First-principles data

With r2SCAN molecular dynamics, we obtain for one impact of a neutral 15 eV Ar atom on amorphous SiO2 with 4.1 Si-CH3 per nm² (incident along the normal, aimed at a point 0.1 Å from the middle of the widest gap between the top atoms, on a line that passes 1.83 Å from O 1.7 Å below the top and 1.53 Å from O 2.5 Å below the top, slab at 0 K, at the moment of the greatest force on the projectile) (remark: one trajectory, not a mean; a learned potential made the glass) a force F exerted on the projectile of 13.6 eV/Å, a projectile–Si nearest-neighbor distance of 1.92 angstrom and a depth z of the projectile (z = 0 at the topmost host atom, z > 0 below) of 2.16 angstrom.

Calculations on antipolar orthorhombic Pbca ZrO<sub>2</sub> with a barium cation fraction of 6.25% and a compensating oxygen-vacancy concentration of 3.12% of O sites (ε<sub>xx</sub> = ε<sub>yy</sub> = -2% referred to the polar phase's (001) plane, this phase's own lowest-energy orientation, one SQS realization, Zr<sub>30</sub>Ba<sub>2</sub>O<sub>62</sub>) with r2SCAN+rVV10 yield an ECN of Ba of 7.1, an average bond distance of Ba to its bonded neighbors of 2.644 angstrom, an ECN of Zr of 6.5, an average bond distance of Zr to its bonded neighbors of 2.140 angstrom, an ECN of O of 3.2 and an average bond distance of O to its bonded neighbors of 2.140 angstrom.

With r2SCAN molecular dynamics, we obtain for the recoil ejection of N from the surface of clean VN(100) surface (PKA: N with 5 N–V bonds to the surface, depth from topmost atom: 0.09 Å, E<sub>PKA</sub> = 8.088 eV, direction: outward normal, cell: 0.67 nm², temperature: 0 K, one trajectory) a PE gain (t = 5.2 fs) of 0.90 eV, a PE gain (t = 10.95 fs) of 2.83 eV, a PE gain (t = 16.74 fs) of 4.68 eV, a PE gain (t = 26.14 fs) of 6.28 eV, a PE gain (t = 39.63 fs) of 7.11 eV and a PE gain (t = 56.33 fs) of 7.34 eV.

With ωB97M-V//ωB97X-D3(BJ), we obtain for the pre-reaction complex of the gas-phase protolysis InF<sub>3</sub> + HN(CH<sub>3</sub>)<sub>2</sub> → In(N(CH<sub>3</sub>)<sub>2</sub>)F<sub>2</sub> + HF (singlet state) (remark: not checked against measurements) a 298 K enthalpy referenced to the isolated reactants of -160.3 kJ mol⁻¹.

With rev-vdW-DF2, we obtain for the band of the symmetric Mo-O stretch of O bonded to three Mo (8 modes per cell) on Mo(110) bearing 0.5 ML O at threefold hollow sites in a (2×1) arrangement (slab model with a cell area of 1.1 nm²) (remark: not checked against measurements) a surface-normal component of the infrared intensity per cell of 35 km/mol.

Calculations on the oxidative attack of H<sub>2</sub>O<sub>2</sub> on the Si–Sn bond of the SiH<sub>3</sub>–SnH<sub>3</sub> cluster model of SiGeSn in water (3 further explicit waters, etchant at 1 mol/L, a second alternative to the lowest path found, multistep oxidation) with r2SCAN-D4/SMD//B3LYP-D4 (remark: this method missed its lab check) yield a Gibbs free energy of activation ΔG‡ at 25 °C for the greatest climb from the reactants or any previously reached minimum of 91.8 kJ mol⁻¹.

With LC-ωPBE-D3(BJ)/SMD//B3LYP-D4, we obtain for wet-chemical oxidation of the Ge-H bond in GeH<sub>2</sub>(GeH<sub>3</sub>)-H (cluster model for Ge) with an aqueous H<sub>2</sub>SO<sub>5</sub> solution (one-step oxidation by 1 molar preassociated etchant with 3 added explicit waters) (remark: this method missed its lab check; the change with temperature is unreliable; B3LYP-D4 and ωB97M-V disagree, so the saddle may be misplaced; ωB97M-V's barriers for Ge and SiGe are far above those from measured etch rates) a log₁₀(k<sub>TST</sub>/s⁻¹) per bond (80 °C, [preassociated etchant] = 1 M) of -8.9 and a log₁₀(k<sub>TST</sub>/s⁻¹) per bond (130 °C, [preassociated etchant] = 1 M) of -7.2.

Calculations on the reaction HCHO* → HCO* + H* on Ru(0001) precovered with 1.3 cod per nm² (1.59 nm² cell, cod: 1,5-cyclooctadiene) with rev-vdW-DF2 (remark: this method missed its lab check on clean surfaces' barriers; any barrier to entering the layer is left out) yield a transition-state level on the energy profile, with the gas-phase reactant as zero of -1.19 eV.